| Formula | Symmetry | Theory | Result |
|---|---|---|---|
| FrAm(PO$_4$)$_2$ | #12 | r2SCAN | effective valence band density of states (300 K) 1e+20 per cm³; separation of the two highest valence bands in the VBM spin channel 0.14 eV; separation of the valence-band edges of the two spin channels 0.40 eV |
| Ca$_2$P | #225 | r2SCAN+rVV10 | Drude plasma frequency 3.43 eV; √⟨v_F²⟩ 5.64 ×10⁵ m/s; ρ·λ 23.6 ×10⁻¹⁶ Ω m² |
| Mg$_6$ZnIn | #187 | r2SCAN | number of interstitial electrons per formula unit 0.17 |
| TlBaAsS4 | P21/m | r2SCAN+rVV10 | hole effective mass along the b axis 0.37 m_0; m$_h$* (21° from a*) 5.3 m_0; hole mass m$_h$ at 10 degrees from [10$\bar{1}$] 7.6 m_0 |
| Ti3MnAl3Ge2 | P-62m | r2SCAN | number of 4s electrons per germanium atom in filled states 1.3; band center ε_4s − E$_F$ of occupied Ge states -9.89 eV; number of 4p electrons per germanium atom in filled states 3.2; band center ε_4p − E$_F$ of occupied Ge states -3.94 eV |
| Pd$_2$PtAg$_9$ | #123 | r2SCAN | minimum Ag–Ag interatomic distance 2.86 Å; first-neighbor distance r(Pd–Ag) 2.86 Å; first-neighbor distance r(Pt–Ag) 2.86 Å |
| Pb$_2$VOF$_6$ | #15 | r2SCAN+U shifted to the HSE06 gap | principal refractive index at 589 nm (axis inclined 41° to c) 1.75; real part of the refractive index at 589 nm with the electric field 43° off the a axis 1.83; index of refraction for b-polarized light (589 nm) 1.83 |
| Rb$_2$GdIrO$_6$ | #225 | r2SCAN | Gd 5d partial density of states at the Fermi level per eV per Gd atom 0.088; Gd 4f partial density of states at the Fermi level per eV per Gd atom 0.041; Ir 5d partial density of states at the Fermi level per eV per Ir atom 1.79; O 2p partial density of states at the Fermi level per eV per O atom 0.53 |
| ZrNb$_3$In$_2$C$_2$ | #156 | r2SCAN | mean Bader atomic volume of zirconium 14.2 Å3; mean Bader atomic volume of niobium 14.6 Å3; mean Bader atomic volume of indium 24.3 Å3; mean Bader atomic volume of carbon 12.1 Å3 |
| C$_3$H$_3$LiMnO$_6$ | #198 | r2SCAN+U+rVV10 | mean atoms-in-molecules (AIM) charge on Li 0.92 e; mean atoms-in-molecules (AIM) charge on Mn 1.61 e; mean atoms-in-molecules (AIM) charge on H 0.04 e; mean atoms-in-molecules (AIM) charge on C 1.74 e; mean atoms-in-molecules (AIM) charge on O -1.31 e |
| Cs$_2$LiScSb$_2$ | #72 | r2SCAN+rVV10 | m$_e$* (DOS) 1.7 m_0; effective density of states in the conduction band at 300 K 5.4e+19 per cm³; energy separation between the two lowest conduction bands 0.08 eV; effective mass of a hole (m*$_h$) 0.86 m_0; hole DOS effective mass 1.7 m_0; effective valence band density of states (300 K) 5.4e+19 per cm³ |
| NdMoBO$_6$ | #14 | r2SCAN | number of 2p electrons per oxygen atom in filled states 4.8; occupied O 2p band center relative to the valence band maximum -2.20 eV |